Simulation summary

Calculations on gaseous TeF3⁺ (singlet, cation of: tellurium trifluoride) with ωB97X-D3(BJ) yield a charge on the Te atom from Hirshfeld population analysis (HPA) of 1.24 e and a net charge on each F atom from Hirshfeld population analysis of -0.08 e. Calculations on gaseous TeCl(NH2)⁻ (doublet, anion of: amidochlorotellurium) with ωB97X-D3(BJ) yield a charge on the Te atom from Hirshfeld population analysis (HPA) of -0.14 e, a charge on the Cl atom from Hirshfeld population analysis (HPA) of -0.63 e, a sum of Hirshfeld atomic charges in the amido ligand of -0.23 e, a Hirshfeld ρs(Te) of 0.75, a Hirshfeld ρs(Cl) of 0.08 and a Hirshfeld spin on NH2 of 0.17. Calculations on gaseous TeMe(SiH3)⁺ (doublet, cation of: methyl(silyl)tellurium) with ωB97X-D3(BJ) yield a charge on the Te atom from Hirshfeld population analysis (HPA) of 0.55 e, a Hirshfeld charge of the methyl ligand of 0.15 e, a total charge of the silyl moiety in the Hirshfeld scheme of 0.30 e, a Hirshfeld ρs(Te) of 0.89, a Hirshfeld spin on the Me ligand of 0.06 and a Hirshfeld spin population on the SiH₃ ligand of 0.06. Calculations on gaseous TeBr3⁻ (singlet, anion of: tellurium tribromide) with ωB97X-D3(BJ) yield a charge on the Te atom from Hirshfeld population analysis (HPA) of 0.10 e, a lowest Hirshfeld partial charge on any Br atom of -0.45 e and a maximum Br partial atomic charge (Hirshfeld) of -0.20 e. With ωB97X-D3(BJ), we obtain for gaseous TeMe(CF3) (name: methyl(trifluoromethyl)tellurium) a charge on the Te atom from Hirshfeld population analysis (HPA) of 0.12 e, a Hirshfeld charge of the methyl ligand of 0.00 e and a net Hirshfeld charge on the CF3 ligand of -0.12 e. Calculations on gaseous Te(NCO)2⁺ (doublet, cation of: bis(isocyanato)tellurium) with ωB97X-D3(BJ) yield a charge on the Te atom from Hirshfeld population analysis (HPA) of 0.92 e, a least positive Hirshfeld charge on one isocyanato ligand of 0.03 e, a most positive Hirshfeld charge on one isocyanato ligand of 0.05 e, a Hirshfeld ρs(Te) of 0.69, a lowest Hirshfeld spin population on one isocyanato ligand of 0.15 and a highest Hirshfeld spin population on one isocyanato ligand of 0.16. Calculations on gaseous TeO2Br⁻ (singlet, anion of: bromodioxotellurium) with ωB97X-D3(BJ) yield a charge on the Te atom from Hirshfeld population analysis (HPA) of 0.44 e, a net charge on each O atom from Hirshfeld population analysis of -0.52 e and a charge on the Br atom from Hirshfeld population analysis (HPA) of -0.40 e. Calculations on gaseous Te(iPr)⁺ (triplet, cation of: isopropyltellurium) with ωB97X-D3(BJ) yield a charge on the Te atom from Hirshfeld population analysis (HPA) of 0.75 e, a Hirshfeld charge of the iPr ligand of 0.25 e, a Hirshfeld ρs(Te) of 1.86 and a Hirshfeld spin population on the isopropyl ligand of 0.14. With ωB97X-D3(BJ), we obtain for gaseous TeEt2⁺ (doublet, cation of: diethyltellurium) a charge on the Te atom from Hirshfeld population analysis (HPA) of 0.64 e, a sum of Hirshfeld atomic charges within each ethyl group of 0.18 e, a Hirshfeld ρs(Te) of 0.89 and a Hirshfeld spin population on each ethyl ligand of 0.05. Calculations on gaseous Te(OMe)2⁻ (doublet, anion of: dimethoxotellurium) with ωB97X-D3(BJ) yield a charge on the Te atom from Hirshfeld population analysis (HPA) of -0.06 e, a q_Hirshfeld per OCH₃ ligand of -0.47 e, a Hirshfeld ρs(Te) of 0.77 and a net Hirshfeld spin per methoxy fragment of 0.11. With ωB97X-D3(BJ), we obtain for gaseous TeOCl (name: chlorooxotellurium) a charge on the Te atom from Hirshfeld population analysis (HPA) of 0.50 e, a charge on the O atom from Hirshfeld population analysis (HPA) of -0.35 e, a charge on the Cl atom from Hirshfeld population analysis (HPA) of -0.15 e, a Hirshfeld ρs(Te) of 0.57, a Hirshfeld ρs(O) of 0.38 and a Hirshfeld ρs(Cl) of 0.05. With ωB97X-D3(BJ), we obtain for gaseous TeBr⁻ (singlet, anion of: tellurium monobromide) a charge on the Te atom from Hirshfeld population analysis (HPA) of -0.64 e and a charge on the Br atom from Hirshfeld population analysis (HPA) of -0.36 e. Calculations on gaseous TeO2Cl⁺ (singlet, rearranged, cation of: chlorodioxotellurium) with ωB97X-D3(BJ) yield a charge on the Te atom from Hirshfeld population analysis (HPA) of 1.12 e, a lowest Hirshfeld partial charge on any O atom of -0.19 e, a maximum O partial atomic charge (Hirshfeld) of -0.13 e and a charge on the Cl atom from Hirshfeld population analysis (HPA) of 0.20 e. Calculations on gaseous TeMe⁺ (triplet, cation of: methyltellurium) with ωB97X-D3(BJ) yield a charge on the Te atom from Hirshfeld population analysis (HPA) of 0.81 e, a Hirshfeld charge of the methyl ligand of 0.19 e, a Hirshfeld ρs(Te) of 1.88 and a Hirshfeld spin on the Me ligand of 0.12. With ωB97X-D3(BJ), we obtain for gaseous Te(SiH3)2⁻ (doublet, anion of: bis(silyl)tellurium) a charge on the Te atom from Hirshfeld population analysis (HPA) of -0.40 e, a least positive Hirshfeld charge on one silyl ligand of -0.39 e, a most positive Hirshfeld charge on one silyl ligand of -0.21 e, a Hirshfeld ρs(Te) of 0.34, a lowest Hirshfeld spin population on one silyl ligand of 0.05 and a highest Hirshfeld spin population on one silyl ligand of 0.61. Calculations on gaseous Te(OH)⁺ (triplet, cation of: hydroxotellurium) with ωB97X-D3(BJ) yield a charge on the Te atom from Hirshfeld population analysis (HPA) of 0.94 e, a total Hirshfeld charge on the hydroxido ligand of 0.06 e, a Hirshfeld ρs(Te) of 1.75 and an integrated spin density on the OH ligand (Hirshfeld partitioning) of 0.25. Calculations on gaseous TeH(NHMe) (name: hydrido(methylamido)tellurium) with ωB97X-D3(BJ) yield a charge on the Te atom from Hirshfeld population analysis (HPA) of 0.11 e, a charge from Hirshfeld population analysis on the lone H bound to the central Te of -0.02 e and a Hirshfeld charge on the methylamido ligand of -0.09 e. Calculations on gaseous TeH(OSiMe3) (name: hydrido(trimethylsiloxo)tellurium) with ωB97X-D3(BJ) yield a charge on the Te atom from Hirshfeld population analysis (HPA) of 0.20 e, a charge from Hirshfeld population analysis on the lone H bound to the central Te of 0.00 e and a Hirshfeld charge on the trimethylsiloxo ligand of -0.19 e. With ωB97X-D3(BJ), we obtain for gaseous Te(SiMe3)⁺ (triplet, cation of: (trimethylsilyl)tellurium) a charge on the Te atom from Hirshfeld population analysis (HPA) of 0.56 e, a Hirshfeld charge on the trimethylsilyl ligand of 0.44 e, a Hirshfeld ρs(Te) of 1.88 and a Hirshfeld spin population on the trimethylsilyl ligand of 0.12. With ωB97X-D3(BJ), we obtain for gaseous Te(OH) (name: hydroxotellurium) a charge on the Te atom from Hirshfeld population analysis (HPA) of 0.12 e, a total Hirshfeld charge on the hydroxido ligand of -0.12 e, a Hirshfeld ρs(Te) of 0.88 and an integrated spin density on the OH ligand (Hirshfeld partitioning) of 0.12. Calculations on gaseous TeO2Cl2⁺ (doublet, cation of: dichlorodioxotellurium) with ωB97X-D3(BJ) yield a charge on the Te atom from Hirshfeld population analysis (HPA) of 0.94 e, a lowest Hirshfeld partial charge on any O atom of -0.23 e, a maximum O partial atomic charge (Hirshfeld) of -0.01 e, a net charge on each Cl atom from Hirshfeld population analysis of 0.15 e, a Hirshfeld ρs(Te) of 0.03 and a lowest Hirshfeld atomic spin density among the O atoms of 0.04. With ωB97X-D3(BJ), we obtain for gaseous TeMe(vinyl)⁺ (doublet, cation of: methyl(vinyl)tellurium) a charge on the Te atom from Hirshfeld population analysis (HPA) of 0.65 e, a Hirshfeld charge of the methyl ligand of 0.15 e, a sum of Hirshfeld atomic charges over the vinyl group of 0.20 e, a Hirshfeld ρs(Te) of 0.76, a Hirshfeld spin on the Me ligand of 0.05 and a Hirshfeld spin population on the ethenyl ligand of 0.20. With ωB97X-D3(BJ), we obtain for gaseous Te(SiMe3) (name: (trimethylsilyl)tellurium) a charge on the Te atom from Hirshfeld population analysis (HPA) of -0.09 e, a Hirshfeld charge on the trimethylsilyl ligand of 0.09 e, a Hirshfeld ρs(Te) of 0.93 and a Hirshfeld spin population on the trimethylsilyl ligand of 0.07. With ωB97X-D3(BJ), we obtain for gaseous TeH(CF3)⁻ (doublet, anion of: hydrido(trifluoromethyl)tellurium) a charge on the Te atom from Hirshfeld population analysis (HPA) of -0.46 e, a charge on the H atom from Hirshfeld population analysis (HPA) of -0.04 e, a net Hirshfeld charge on the CF3 ligand of -0.50 e, a Hirshfeld ρs(Te) of 0.57, a Hirshfeld ρs(H) of 0.01 and a Hirshfeld spin population on the CF3 ligand of 0.42. Calculations on gaseous Te(SH)⁺ (triplet, cation of: (sulfanyl)tellurium) with ωB97X-D3(BJ) (remark: a ground state's spin is unsure) yield a charge on the Te atom from Hirshfeld population analysis (HPA) of 0.71 e, a SH group Hirshfeld charge of 0.29 e, a Hirshfeld ρs(Te) of 1.64 and a Hirshfeld spin population on the sulfanyl ligand of 0.36. Calculations on gaseous Te(tBu)⁻ (singlet, anion of: (tert-butyl)tellurium) with ωB97X-D3(BJ) yield a charge on the Te atom from Hirshfeld population analysis (HPA) of -0.63 e and a q_Hirshfeld(tBu) of -0.37 e. With ωB97X-D3(BJ), we obtain for gaseous TeH(NEtMe)⁻ (doublet, in loosely held pieces, anion of: (ethylmethylamido)hydridotellurium) a charge on the Te atom from Hirshfeld population analysis (HPA) of -0.76 e and a Hirshfeld ρs(Te) of 0.02. With ωB97X-D3(BJ), we obtain for gaseous Te(SMe)2⁻ (doublet, anion of: bis(methanethiolato)tellurium) a charge on the Te atom from Hirshfeld population analysis (HPA) of -0.20 e, a Hirshfeld charge on each methanethiolato ligand of -0.40 e, a Hirshfeld ρs(Te) of 0.55 and a Hirshfeld spin population on each methanethiolato ligand of 0.23. Calculations on gaseous TeCl(OEt) (name: chloro(ethoxo)tellurium) with ωB97X-D3(BJ) yield a charge on the Te atom from Hirshfeld population analysis (HPA) of 0.30 e, a charge on the Cl atom from Hirshfeld population analysis (HPA) of -0.16 e and a Hirshfeld charge of the OEt ligand of -0.14 e. Calculations on gaseous TeMe2⁺ (doublet, cation of: dimethyltellurium) with ωB97X-D3(BJ) yield a charge on the Te atom from Hirshfeld population analysis (HPA) of 0.69 e, a net Hirshfeld charge of each methyl (CH3) ligand of 0.15 e, a Hirshfeld ρs(Te) of 0.89 and a Hirshfeld Nα − Nβ for each methyl ligand of 0.06. With ωB97X-D3(BJ), we obtain for gaseous TeBr4⁺ (doublet, cation of: tellurium tetrabromide) a charge on the Te atom from Hirshfeld population analysis (HPA) of 0.61 e, a lowest Hirshfeld partial charge on any Br atom of 0.07 e, a maximum Br partial atomic charge (Hirshfeld) of 0.12 e, a Hirshfeld ρs(Te) of 0.15, a lowest Hirshfeld atomic spin density among the Br atoms of 0.03 and a max. Hirshfeld spin on any one Br atom of 0.40. Calculations on gaseous TeO3⁺ (doublet, cation of: tellurium trioxide) with ωB97X-D3(BJ) yield a charge on the Te atom from Hirshfeld population analysis (HPA) of 1.07 e, a lowest Hirshfeld partial charge on any O atom of -0.03 e, a maximum O partial atomic charge (Hirshfeld) of -0.02 e, a Hirshfeld ρs(Te) of 0.03, a lowest Hirshfeld atomic spin density among the O atoms of -0.90 and a max. Hirshfeld spin on any one O atom of 0.93.